We ran PBE on δ′-niobium nitride(10-10) surface (thickness t = 10.2 Å) and found that its density of states within about 0.2 eV of the Fermi energy is 0.498 states/eV per atom.